| Formula | Symmetry | Functional | Remark | Result | experiment |
|---|---|---|---|---|---|
| orthorhombic Mo<sub>2</sub>WSc | Imm2 | DFT-r2SCAN | - | real part of the dielectric function at 633 nm -2.9; absorptive part ε<sub>2</sub> of the complex permittivity for 633 nm light 31 | - |
| rhombohedral PuNp<sub>6</sub>N<sub>12</sub> | R-3 | DFT-r2SCAN | - | μ_0M_s 0.63 T; electron spin polarisation at ε<sub>F</sub> 100 % | - |
| monoclinic Fe<sub>2</sub>Y<sub>2</sub>Si<sub>2</sub>C | C2/m | DFT-r2SCAN | - | nearest-neighbour Fe–C distance 1.79 Å; nearest-neighbour Fe–Si distance 2.30 Å; nearest-neighbour Y–C distance 2.58 Å | - |
| tetragonal RhMn<sub>3</sub>La<sub>2</sub>P<sub>4</sub> | P-4m2 | DFT-r2SCAN | metallic, and in good metals electrons carry most of the heat | ratio of bulk to shear moduli (K/G) 2.36; compressional wave velocity 4.49 km s⁻¹; transverse elastic wave velocity v<sub>t</sub> 2.34 km s⁻¹; v<sub>m</sub> 2.62 km s⁻¹; characteristic Debye temperature Θ 296 K; κ<sub>L</sub>,min 0.74 W/m·K | - |
| Ag3Au2Sn | Fddd | DFT-r2SCAN | - | Ag-4d N(E<sub>F</sub>) per eV per Ag atom 0.046; Au-5d N(E<sub>F</sub>) per eV per Au atom 0.068; Sn-5s N(E<sub>F</sub>) per eV per Sn atom 0.087; Sn-5p N(E<sub>F</sub>) per eV per Sn atom 0.47 | - |
| rhombohedral LaTlS<sub>2</sub> | R-3m | r²SCAN+rVV10 | - | calculated band gap 2.24 eV | - |
| tetragonal PuTlF<sub>4</sub> | P4/mmm | r²SCAN shifted to the HSE06 gap | - | index of refraction at 589 nm for light polarized perpendicular to the c-axis 1.73; refractive index at 589 nm for light polarized along c 1.72 | - |
| 2H-molybdenum diselenide | P6<sub>3</sub>/mmc | DFT-HSE06 | - | calculated smallest direct band-gap energy E<sub>g</sub>,dir 1.87 eV; calculated electronic band gap E<sub>g</sub> with SOC included 1.47 eV | smallest direct gap 1.6 eV (2H), band gap 1.1 eV (2H, bulk, indirect) |
| orthorhombic bismuth vanadate (BiVO<sub>4</sub>) | Pnna | DFT-r2SCAN | - | m<sub>e</sub>* 2.90 m0 | - |
| orthorhombic ZrMgSr<sub>2</sub>S<sub>5</sub> | Cmc2<sub>1</sub> | DFT-r2SCAN | - | formation energy from the elements -2.05 eV per atom | - |
| orthorhombic Mn<sub>2</sub>LaSr<sub>3</sub>O<sub>8</sub> | Amm2 | DFT-HSE06 | - | maximum absolute local magnetic moment on Mn (atomic-sphere integration) 3.10 Bohr magnetons | - |
| ZrVCl6 | P-31c | r²SCAN+U+rVV10 | - | E<sub>hull</sub> 0.0 meV atom⁻¹; crystallographic density D<sub>x</sub> 2.99 g/cm^3 | - |
| monoclinic Ga<sub>9</sub>InAg<sub>3</sub> | C2/m | DFT-r2SCAN | - | ρλ figure of merit along the worst transport axis 14.8 ×10⁻¹⁶ Ω m² | - |
| monoclinic La<sub>4</sub>P<sub>2</sub>TeS | P2/m | r²SCAN+rVV10 | - | Te 5s-band center vs. E<sub>F</sub> (occupied states) -11.96 eV; electron occupation of the 5p subshell per tellurium atom 4.3; Te 5p-band center vs. E<sub>F</sub> (occupied states) -3.70 eV; electron occupation of the 3p subshell per sulfur atom 4.7; S 3p-band center vs. E<sub>F</sub> (occupied states) -4.10 eV | - |
| monoclinic InHgTlCl<sub>2</sub> | P2<sub>1</sub>/m | DFT-r2SCAN | - | E<sub>g</sub> (r2SCAN, no SOC) 1.29 eV | - |
| Li3Sm2TmSe6 | C2/m | DFT-r2SCAN | - | formation energy from the elements -1.95 eV per atom | - |
| triclinic C<sub>19</sub>H<sub>14</sub>IN | P-1 | r²SCAN+rVV10 shifted to the HSE06 gap | - | static index of refraction (electronic only) 1.94; high-frequency dielectric constant 3.75; optical constant n at 589 nm 2.05; long-wavelength birefringence 0.416; 589 nm birefringence 0.572; Abbe number (ν<sub>d</sub>) 8.3 | - |
| La3O3(PO4) | C2/m | r²SCAN + spin-orbit coupling | - | hole-band spin splitting 0.00 meV; linear spin-splitting coefficient for holes 0.00 eV Å; spin-orbit-induced spin splitting in the conduction band 0.00 meV; linear spin-splitting coefficient of the conduction band 0.00 eV Å | - |
| triclinic chromium(II) hydrazinium sulfate (Cr(N<sub>2</sub>H<sub>5</sub>)<sub>2</sub>(SO<sub>4</sub>)<sub>2</sub>) | P-1 | r²SCAN+rVV10 shifted to the HSE06 gap | - | static index of refraction (electronic only) 1.60; high-frequency dielectric constant 2.56; optical constant n at 589 nm 1.61; long-wavelength birefringence 0.020; 589 nm birefringence 0.021; Abbe number (ν<sub>d</sub>) 83 | - |
| triclinic C<sub>22</sub>H<sub>22</sub>N<sub>2</sub>O<sub>6</sub> | P-1 | r²SCAN+rVV10 | - | hole mass 10° off [110] 2.8 m0; hole mass 15° off [1−10] 4.3 m0 | - |
| Hf3Au4 | I4/mmm | DFT-r2SCAN | - | elastic constant C<sub>11</sub> 208 GPa; elastic constant C<sub>12</sub> 148 GPa; elastic constant C<sub>13</sub> 122 GPa; elastic constant C<sub>33</sub> 252 GPa; elastic constant C<sub>44</sub> 80.5 GPa; elastic constant C<sub>66</sub> 112 GPa | - |
| monoclinic Al<sub>8</sub>Ir<sub>2</sub>Ge | C2/m | DFT-r2SCAN | - | elastic constant C<sub>11</sub> 253 GPa; elastic constant C<sub>12</sub> 92.5 GPa; elastic constant C<sub>13</sub> 74.1 GPa; elastic constant C<sub>22</sub> 191 GPa; elastic constant C<sub>23</sub> 84.3 GPa; elastic constant C<sub>33</sub> 285 GPa | - |
| Sc2Co3Ir | R-3m | DFT-r2SCAN | - | electron occupation of the 3d subshell per scandium atom 1.9; Sc 3d-band center vs. E<sub>F</sub> (occupied states) -2.41 eV; electron occupation of the 3d subshell per cobalt atom 7.8; Co 3d-band center vs. E<sub>F</sub> (occupied states) -2.62 eV; electron occupation of the 5d subshell per iridium atom 8.1; Ir 5d-band center vs. E<sub>F</sub> (occupied states) -3.26 eV | - |
| tetragonal Ni<sub>2</sub>CaO<sub>4</sub> | I4<sub>1</sub>/amd | r²SCAN+U | - | electric field gradient V<sub>zz</sub> at Ca -4.25 ×10²¹ V/m²; η of the EFG at Ca 0.00; magnitude of the Ca quadrupole coupling constant 4.19 MHz; highest NQR transition frequency for Ca 0.898 MHz; electric field gradient V<sub>zz</sub> at Ni -1.37 ×10²¹ V/m²; η of the EFG at Ni 0.91 | - |